DFT results

GGA-PBEsol gives the (111) face of V3Ni2Si (Fd-3m, cubic) (non-spin-polarized) a surface energy per unit area of 2.61 J m⁻². r²SCAN gives the (210) surface of TcGe (P213) a surface energy per unit area of 2.01 J m⁻². r²SCAN+rVV10 predicts that the (11-23) face of MgZn2Cl6 (P-31m, trigonal) has a surface energy per unit area of 0.25 J m⁻². r²SCAN predicts that the (11-23) face of PbBiAlTiO6 (R3m, rhombohedral) has a surface energy per unit area of 0.98 J m⁻². r²SCAN predicts that the (10-13) face of MgIr2 (P63/mmc, hexagonal) has a surface energy per unit area of 2.05 J m⁻². r²SCAN gives the (10-1) face of LiLu2BiO6 (P21/c, monoclinic) a surface energy per unit area of 1.10 J m⁻². r²SCAN gives the (010) face of double perovskite La2MgZrO6 a surface energy per unit area of 1.26 J m⁻². r²SCAN+rVV10 gives the (010) face of GaSI (Pca21, orthorhombic) a surface energy per unit area of 0.11 J m⁻². r²SCAN+rVV10 gives the (110) face of vanadium diselenide (VSe2) (Pnnm, orthorhombic) a surface energy per unit area of 0.88 J m⁻². r²SCAN gives the (111) face of ZrIr2Pt (P4/mmm, tetragonal) a surface energy per unit area of 2.49 J m⁻². GGA-PBEsol gives the (11-20) face of V3Se4 (P63/m, hexagonal) a surface energy per unit area of 0.77 J m⁻². r²SCAN predicts that the (110) surface of TbIrP (I41md) has a surface energy per unit area of 1.40 J m⁻². r²SCAN gives the (111) face of PrRu2Si2 (Fddd, orthorhombic) a surface energy per unit area of 1.54 J m⁻². r²SCAN predicts that the (111) face of Mo3Pd25In4 (Pm-3m, cubic) has a surface energy per unit area of 1.55 J m⁻². r²SCAN+rVV10 gives the (-212) surface of Cs6Pb5InBr18 (P-1) (remark: perhaps lowered by a distortion) a surface energy per unit area of 0.23 J m⁻². r²SCAN gives the (112) face of Ni12P5 (I4/m, tetragonal) (non-spin-polarized) a surface energy per unit area of 1.51 J m⁻². r²SCAN+rVV10 gives the (11-21) surface of Li3Ca3RhPd2 (P-62m) a surface energy per unit area of 0.89 J m⁻². r²SCAN+rVV10 gives the (401) face of W2Re3O2N8H5 (Cm, monoclinic) (remark: may be polar) a surface energy per unit area of 1.85 J m⁻². r²SCAN gives the (310) surface of Ti3ON3 (I-43m) a surface energy per unit area of 1.39 J m⁻². r²SCAN predicts that the (01-12) surface of Ba3Sn2Te6 (R-3c) has a surface energy per unit area of 0.20 J m⁻². r²SCAN predicts that the (021) face of Cu2Al (Cmcm, orthorhombic) has a surface energy per unit area of 1.55 J m⁻². r²SCAN predicts that the (011) face of LiFeIr3Al (Amm2, orthorhombic) has a surface energy per unit area of 2.39 J m⁻². r²SCAN+D4 predicts that the (001) face of ZrAs3 (P21/m, monoclinic) (remark: perhaps lowered by a distortion) has a surface energy per unit area of 0.32 J m⁻². r²SCAN predicts that the (011) face of Zr2NiRuSi2 (Pmc21, orthorhombic) (non-spin-polarized) has a surface energy per unit area of 1.98 J m⁻².